Simulation summary

Formula	Symmetry	System	Functional	Remark	Result
Cu	Fm-3m	periodically ordered alloy containing 1 Nb_Cu per 16 Cu lattice sites, Cu15Nb (neutral, Im-3m), loaded in tension along [110] with the transverse and shear stresses relaxed	r2SCAN	not checked against measurements; earlier instabilities weren't tested	theoretical tensile strength, taken at the first true-stress peak 4.10 GPa; engineering tensile strain at peak stress 6.2 %; Δσ_ideal/σ_ideal(pure host) -24.4 %
NbAl3	I4/mmm	D022 structure, under a constant hydrostatic pressure of 8 GPa, in tension along [001], other stresses relaxed, stress and strain counted from the hydrostatic state	r2SCAN	not checked against measurements; in r2SCAN an instability sets in before the peak	theoretical tensile strength, taken at the first true-stress peak 41.5 GPa; engineering tensile strain at peak stress 27.5 %
VN	Fm-3m	stretched along [110], otherwise unconstrained	r2SCAN	this method missed its lab check; in r2SCAN the structure is unstable, or nearly so, even before it's strained; earlier instabilities weren't tested	theoretical tensile strength, taken at the first true-stress peak 57.5 GPa; ideal strength to Young's modulus ratio 0.136
WC	P-6m2	WC prototype, [2-1-13] tensile loading, all other stresses zero	r2SCAN	this method missed its lab check; in r2SCAN an instability sets in before the peak	theoretical tensile strength, taken at the first true-stress peak 60.3 GPa; ideal strength to Young's modulus ratio 0.082